NbB2 [P6/mmm, hexagonal], Fe dopant on a B site by PBEsol on r²SCAN geometries (remark: not checked against measurements) → solution energy of Fe relative to bulk Fe and bulk B 0.81 eV
AlN, O interstitial, net spin moment: 1 μB for charge -1, 0 μB for charge -2, metastable defect configuration for charge -1 by HSE06 hybrid DFT (remark: one charge is never the lowest (negative U); such values missed their lab check) → energy released on relaxing charge state -1 from the equilibrium geometry of charge state -2 to its own 0.98 eV, Huang-Rhys parameter for charge state -1, from the relaxed geometry of charge state -2 20, energy of the effective phonon mode at charge -1, 1D configuration coordinate for the -1/-2 transition 42 meV, energy released on relaxing charge state -2 from the equilibrium geometry of charge state -1 to its own 1.61 eV, Huang-Rhys parameter for charge state -2, from the relaxed geometry of charge state -1 33, energy of the effective phonon mode at charge -2, 1D configuration coordinate for the -1/-2 transition 45 meV
amorphous 1:3:2 indium-gallium-zinc oxide, Ga atom (bonded to 4 O at 1.78 to 1.88 Å), defect-free, melt-quenched sample 8 by LAK on r²SCAN geometries (remark: such values missed their lab check; a learned potential made the glass) → ⁷¹Ga QCC (C_Q) -18.9 MHz
Al at the Σ11 (113)[1-10] symmetric tilt grain boundary of fcc Au, solute coverage of one atom per 0.71 nm² by r2SCAN meta-GGA (remark: this method missed its lab check) → E_seg,min (from a bulk Au substitutional site, negative if bound) -0.12 eV
Al0.67Sc0.33N:Hf,C (rock salt, Hf cation fraction 2.08%, C anion fraction 2.08%), 0 GPa, Al31Sc16HfCN47 quasirandom supercell, single configuration by r²SCAN+rVV10 → effective coordination number of N 5.8, d_mean(N), bond length 2.102 Å, effective coordination number of C 5.9, d_mean(C), bond length 2.103 Å
calcium and hafnium co-doped AlN, hexagonal BN-like polymorph with planarity enforced, 8.33% and 8.33% of cation sites respectively, in-plane lattice fixed to that of wurtzite (0001) at -1% biaxial strain, one Al40Ca4Hf4N48 special quasirandom structure by DFT-LDA (remark: not checked against measurements) → energy relative to the wurtzite film 400.0 meV per formula unit
splitting of surface-bound Al(CH3)2Cl into surface-bound Al(CH3)2 and Cl on the Al/Sc-terminated (111) face of Al3Sc already carrying 4.3 N(CH3)2 adsorbates per square nanometer, surface cell area 1.16 nm² by harmonic transition-state theory on optB88-vdW//rev-vdW-DF2 (remark: the same calculation in rev-vdW-DF2 missed its lab check on clean surfaces' barriers; the barrier may be far too high, as the path may not begin at the reactant's lowest pose; the surface itself rearranges; the layer rearranges into a higher form than its reference, and a lower one may exist; a lower path, on which other bonds change too, may exist; any barrier to entering the layer is left out; may be too fast, as any rise to the separated fragments isn't counted) → decadic logarithm of the reactive sticking coefficient at 300 °C in the absence of blocking by the layer -7.1
the aqueous reaction HCl + Hf(OH)3(NH2) → NH3 + HfCl(OH)3, undissociated molecules at 1 mol/L in pure water, no explicit solvent by LC-ωPBE-D3(BJ)/SMD//B3LYP-D4 (remark: checked against only a few measurements) → Δ_rG(25 °C) -112.1 kJ/mol
Rh(100) with adsorbed Rh(CO) by rev-vdW-DF2 → shortest adsorbate-surface Rh-Rh bond length 2.54 Å, smallest bond length between C of the adsorbate and Rh of the surface 2.09 Å, d_Rh–C of the adsorbed species 2.00 Å, d_C–O of the adsorbed species 1.20 Å
metathesis reaction TiHF3 + AlH3 → TiH2F2 + AlH2F in the gas phase by ωB97M-V on a saddle from the learned potential OrbMol-v2 (remark: not checked against measurements; DFT didn't confirm this saddle) → zero-point-exclusive TS energy relative to the reactants at infinite separation (S = 0 path, elementary step 2 of 2) -95.5 kJ/mol
reaction CoCp2(g) + CH3CH(CH3)OH(g) → Co(s) + 2 CpH(g) + CH3C(CH3)O(g) by ωB97M-V with measured sublimation enthalpies (remark: this method missed its lab check) → ΔH_rxn(298 K) -0.18 eV
hydroxylated monoclinic (-111) HfO2 with surface densities of 2.3 × 10¹⁴ cm⁻² terminal OH, 2.3 × 10¹⁴ cm⁻² bridging OH and 2.3 × 10¹⁴ cm⁻² H2O, Cl atom (bonded to Hf of the surface; accepting an H bond from O; Cl-surface Hf 2.60 Å) of reacted Si2Cl6 (split into Cl4Si2 (on O) and 2 × Cl (on Hf)), 0.76 nm⁻² coverage by PBEsol ΔSCF on r²SCAN+rVV10 geometries (remark: not checked against measurements; other products may be lower) → chemical shift ΔE_b of the chlorine 2p3/2 binding energy relative to chlorine bonded to silicon in Si2Cl6 vapour -3.20 eV
alpha-quartz SiO2, P–Ga complex (P_Si–Ga_Si), charge +1, spin 1/2, about C1 symmetry, nucleus: Si with 4 O at 1.59 to 1.69 Å, 1.69 Å from the atom with the most spin by HSE06 hybrid DFT (remark: HSE06, which gave the structure, may spread the hole too far; the isotropic part lacks core polarization) → ²⁹Si principal hyperfine coupling constant (smallest in magnitude) 27.9 MHz, ²⁹Si A-tensor principal component of second-largest magnitude 29.3 MHz, ²⁹Si principal hyperfine coupling constant of largest magnitude 30.4 MHz
MgZnO2 [Pmc21], W on Mg's site, an ordered alloy by r2SCAN meta-GGA (remark: this charge state isn't settled) → Q_Bader(W), q = 0 1.74 e
BP (F-43m) at 6.25% S occupancy of the P site (2.7×10²¹ S atoms per cm³), neutral dopants in a periodic supercell, undoped r2SCAN lattice parameters, without SOC by LAK on r²SCAN geometries (remark: the same calculation in HSE06 missed its lab check) → calculated ΔE_g on doping (host-like band edges) 0.005 eV
Si0.5Ge0.5(100) with Si–OH and Ge–H on every dimer, alternating sides along the dimer row, N atom (in C11H24N3Zr; bonded to 2 C and Zr; one of 2 alike) of reacted ZrCp(NMe2)3 (turned into C11H24N3Zr (with H from the slab, on O)), 0.82 nm⁻² coverage by r²SCAN ΔSCF on r²SCAN+rVV10 geometries (remark: its lab check passed, but had no case like this; one random arrangement of the alloy; other products may be lower) → N 1s core-level binding energy (CLBE, from the surface's pre-adsorption vacuum level, aligned to one measured peak) 401.75 eV